Calculated properties

crystal; system; functional; remark; per-bond log10 TST rate (rate in s⁻¹) for 1 M etchant at T = 80 °C
aqueous etching of the Si-P bond in a Si(OH)₃-PH₂ cluster modelling P-doped silicon by anionic HF₂⁻; 3 additional explicit water molecules, 1 M etchant, associative mechanism; r²SCAN-D4/SMD//B3LYP-D4; "this method missed its lab check; the change with temperature is unreliable"; 4.4
the aqueous cleavage of the Si-O bond of Si(OH)3-OH by F⁻; 6 further explicit waters, etchant at 1 mol/L, associative path; r²SCAN-D4/SMD//B3LYP-D4; "this method missed its lab check; the change with temperature is unreliable"; 2.9